Calculations on the (100) surface of I5K2Mn [I4mm] (4.2 Å thick film) with GGA-PBEsol yield a surface energy of 0.12 J/m2.
Calculations on the (110) surface of Ti4InGa [C2/m] (11.4 Å film) with r²SCAN yield a surface energy of 1.94 J/m2.
Calculations on the (001) surface of Ni4Sn6Y [I-42m] (13.9 Å thick film) with HSE (remark: doubtful: it includes the strain energy of another functional's geometry) yield a surface energy of 0.65 J/m2.
With MEAM (force field), we obtain for the (100) surface of Co3Pd [I4/mmm] (7.2 Å thick film) a surface energy of 2.24 J/m2.
Calculations on the (100) surface of Pt5Al [C2/m] (17.2 Å film) with r2SCAN+SOC (remark: doubtful: it includes the strain energy of another functional's geometry) yield a surface energy of 1.73 J/m2.
With DFT-LDA, we obtain for the (001) surface of SnZr2 [Pnma] (13.7 Å thick film) (remark: doubtful: it includes the strain energy of another functional's geometry) a surface energy of 2.02 J/m2.
Calculations on the (11-20) surface of Ca2Ga2Mg2Sr [R-3m] (9.7 Å thick film) with r²SCAN yield a surface energy of 0.78 J/m2.
With HISS, we obtain for the (001) surface of NSc2Zn [Cmcm] (8.8 Å thick film) (remark: doubtful: it includes the strain energy of another functional's geometry) a surface energy of 1.49 J/m2.